Ga6Al2SbAs7 (P3m1) was studied in PBEsol+D3 (remark: doubtful: it includes the strain energy of another functional's geometry), where its formation energy equals -0.29 eV/atom. Zr3SiO8 (P2/m) (at the lattice parameters of Sn3SiO8) was studied in PBEsol, where its computed band gap equals 2.72 eV. Within PBE+D3(BJ), InGaTe2 (P63mc) is found to have a formation energy of -0.26 eV/atom. Within PBEsol, LiTlGe (P63mc) is found to have a volume of 21.6 Å³/atom. Within PBE+D3(BJ), SiGeN2F2 (Cmmm) is found to have a formation energy of -1.12 eV/atom. CaCo2PAs (I4mm) was studied in TPSS (remark: doubtful: it includes the strain energy of another functional's geometry), where its formation energy equals -0.70 eV/atom. Within PET-OMAD-S (machine-learned potential), TiAl3-type Pd3In (I4/mmm) (started as I4/mmm (form 2)) is found to have a shear modulus (Hill average) of 49.78 GPa, a Young's modulus (Hill average) of 135.4 GPa, an elastic constant C11 of 210.7 GPa, an elastic constant C12 of 113.4 GPa, an elastic constant C13 of 151.8 GPa and an elastic constant C33 of 197.3 GPa. Within PBEsol, cubic double perovskite Sr2GaSbO6 ((110)-plane biaxial strain: -1%) is found to have a hole mass (harmonic mean over directions) of 0.954 m_e, an energy relative to the unstrained cell of 2.864 meV/atom and a mean in-plane stress, positive in tension of -3.444 GPa. WMoSSe3 (Pmn21) ((010)-plane biaxial strain: +0.5%) was studied in PBE+D3(BJ) (remark: doubtful), where its mean electron effective mass equals 0.55 m_e. Within r2SCAN, In3P2As (P3m1) is found to have a volume of 26.6 Å³/atom. W3Ru (P2/m) was studied in r2SCAN, where its volume equals 15.5 Å³/atom. Within PBEsol, B2 cobalt monoaluminide is found to have a volume of 11.2 Å³/atom. Within PBE, NiCu3 (C2/m) ((001)-plane biaxial strain: +2.25%) is found to have a density of states within about 0.2 eV of the Fermi level of 0.524 states/eV per atom. SnGe (I-4m2) ((001)-plane biaxial strain: +2.4%) was studied in GFN1-xTB (tight binding), where its energy relative to the unstrained cell equals 7.069 meV/atom and its mean in-plane stress, positive in tension equals 1.528 GPa. Ga3NAs2 (P3m1) (uniaxial strain ∥ [0001]: +0.5%) was studied in PBE, where its density of states within about 0.2 eV of the Fermi level equals 0.106 states/eV per atom, its energy relative to the unstrained cell equals 0.196 meV/atom and its uniaxial stress, positive in tension equals 0.727 GPa. Hf2TiVO8 (P2) (uniaxial strain ∥ [010]: +1.2%) was studied in PBEsol, where its longest distance from Hf to its first shell of neighbours equals 2.090 Å and its mean transverse strain equals -0.514 %. Within PBEsol, Hf2NiCu (Amm2) is found to have a density of states within about 0.2 eV of the Fermi level of 0.971 states/eV per atom and a mean Fermi velocity of 2.200 10⁵ m/s. Within r2SCAN, Ba2SrSi6N2O12 (P3) (at 12 GPa) is found to have a computed smallest direct gap of 6.001 eV. PtPd5Si3 (Amm2) (uniaxial strain ∥ [001]: +2.25%) was studied in PBE, where its longest distance from Pt to its first shell of neighbours equals 2.490 Å and its mean transverse strain equals -0.904 %. Mn2Fe2PdNi11 (Amm2) (+2% equibiaxial strain in (100), other strain components zero) was studied in PBEsol, where its net magnetic moment equals 1.23 μB/atom. LiPd2Sn (Fm-3m) was studied in r2SCAN, where its bulk modulus equals 119 GPa. β-YPS was studied in HSE06@PBE, where its computed smallest direct gap equals 6.687 eV. rocksalt sodium hydride (uniaxial strain ∥ [001]: -1.2%) was studied in PBEsol (remark: doubtful), where its hole mass (harmonic mean over directions) equals 1.398 m_e. BaPtGe (P213) was studied in PBE, where its computed band gap equals 0.00 eV.